Nd2V2O7 in Fd-3m, -1.5% biaxial strain in the (001) plane by PBEsol (remark: doubtful: the cells may be in different spin or electronic states, so their differences needn't come from the stated change) → DOS near E$_{F}$ (about ±0.4 eV) 1.386 states/eV per atom, strain energy 11.88 meV/atom
V2TaNbSe8 in C2/m by revPBE → DOS near E$_{F}$ (about ±0.4 eV) 0.758 states/eV per atom
orthorhombic IrRuNb$_{2}$O$_{8}$ in Cmmm, no. 65 by LAK → DOS near E$_{F}$ (about ±0.4 eV) 0.277 states/eV per atom, spin polarization near E$_{F}$ -36.54 %, maximum site-projected spin moment 0.922 Bohr magnetons
hexagonal Ta$_{5}$N$_{6}$ in P6$_{3}$/mcm, no. 193, +2% equibiaxial strain in (0001), other strain components zero by PBEsol (remark: doubtful) → DOS near E$_{F}$ (about ±0.4 eV) 0.286 states/eV per atom
cubic neodymium iridate (Nd$_{2}$Ir$_{2}$O$_{7}$) in Fd$\bar{3}$m, no. 227, under biaxial strain of +1.5% in the (001) plane by PBE (remark: doubtful: the average over energy may be far from the value at the Fermi level itself, and can even change the other way) → DOS near E$_{F}$ (about ±0.4 eV) 0.922 states/eV per atom, spin polarization near E$_{F}$ 53.73 %
trigonal In$_{3}$NAsSb in P3m1, no. 156, under biaxial strain of +1.6% in the (0001) plane by LDA → DOS near E$_{F}$ (about ±0.4 eV) 0.151 states/eV per atom
monoclinic ordered W$_{0.25}$Mo$_{0.75}$S$_{0.25}$Te$_{1.75}$ in Pm, no. 6 by rev-vdW-DF2 → DOS near E$_{F}$ (about ±0.4 eV) 0.346 states/eV per atom
trigonal Al$_{2}$Cu$_{9}$Co in P$\bar{3}$m1, no. 164, under an applied pressure of 2.5 GPa by PBEsol → DOS near E$_{F}$ (about ±0.4 eV) 0.493 states/eV per atom, spin polarization near E$_{F}$ -35.15 %, maximum site-projected spin moment 1.345 Bohr magnetons
trigonal Al$_{5}$Cu in P$\bar{3}$m1, no. 164 by r2SCAN → DOS near E$_{F}$ (about ±0.4 eV) 0.339 states/eV per atom
monoclinic VWO$_{4}$ in P2/m, no. 10 by r2SCAN → DOS near E$_{F}$ (about ±0.4 eV) 0.343 states/eV per atom, maximum site-projected spin moment 1.448 Bohr magnetons
monoclinic Cd$_{2}$Pt$_{2}$VCr in Cm, no. 8 by r2SCAN → DOS near E$_{F}$ (about ±0.4 eV) 0.715 states/eV per atom, maximum site-projected spin moment 3.604 Bohr magnetons
monoclinic Sn$_{2}$SiGe$_{3}$ in Cm, no. 8, +1% strain applied along the [010] axis by PBEsol → DOS near E$_{F}$ (about ±0.4 eV) 0.122 states/eV per atom, strain energy 0.685 meV/atom, uniaxial stress (+ tensile, − compressive) 0.916 GPa
orthorhombic Mo$_{2}$WNbS$_{8}$ in Pmm2, no. 25, -3% strain applied along the [010] axis by GFN1-xTB (tight binding) → DOS near E$_{F}$ (about ±0.4 eV) 0.323 states/eV per atom, strain energy 4.991 meV/atom, uniaxial stress (+ tensile, − compressive) -3.281 GPa
orthorhombic ordered Hf$_{1.5}$Zr$_{0.5}$N in Immm, no. 71 by PBEsol → DOS near E$_{F}$ (about ±0.4 eV) 0.441 states/eV per atom
NbSi6C7 in R3m, +2% biaxial strain in the (0001) plane by revPBE → DOS near E$_{F}$ (about ±0.4 eV) 0.169 states/eV per atom
monoclinic NiFeO$_{2}$ in C2/m, no. 12, uniaxial strain ∥ [010]: +1%, transverse dimensions constant by PBEsol (remark: doubtful: the average over energy may be far from the value at the Fermi level itself, and can even change the other way) → DOS near E$_{F}$ (about ±0.4 eV) 0.747 states/eV per atom
ReTiMo2Te8 in Pmm2 by rVV10 → DOS near E$_{F}$ (about ±0.4 eV) 0.604 states/eV per atom, spin polarization near E$_{F}$ 2.55 %, maximum site-projected spin moment 0.181 Bohr magnetons
monoclinic SnGe$_{3}$HfSiAs$_{8}$ in Pm, no. 6 by LAK → DOS near E$_{F}$ (about ±0.4 eV) 0.290 states/eV per atom
monoclinic ordered ZrS$_{0.75}$SeTe$_{0.25}$ in Cm, no. 8, lattice parameters set to Mo$_{4}$S$_{3}$Se$_{4}$Te values by LDA → DOS near E$_{F}$ (about ±0.4 eV) 0.618 states/eV per atom
hexagonal Sn$_{3}$As$_{4}$ in P6$_{3}$/m, no. 176 by rev-vdW-DF2 → DOS near E$_{F}$ (about ±0.4 eV) 0.314 states/eV per atom
ZrTi7Si8 in Amm2 by r2SCAN → DOS near E$_{F}$ (about ±0.4 eV) 0.520 states/eV per atom
monoclinic NiOs$_{3}$Sb$_{3}$As$_{5}$ in Pm, no. 6, under biaxial strain of -3% in the (001) plane by r2SCAN (remark: doubtful) → DOS near E$_{F}$ (about ±0.4 eV) 0.240 states/eV per atom
δ-molybdenum mononitride in P6$_{3}$mc, no. 186, +2.25% equibiaxial strain in (0001), other strain components zero by r2SCAN+D3(BJ)+SOC → DOS near E$_{F}$ (about ±0.4 eV) 0.366 states/eV per atom
tetragonal palladium(II) selenide (PdSe) in P4$_{2}$/m, no. 84, -2.4% strain applied along the [110] axis by PBEsol → DOS near E$_{F}$ (about ±0.4 eV) 0.227 states/eV per atom, strain energy 2.460 meV/atom, uniaxial stress (+ tensile, − compressive) -1.594 GPa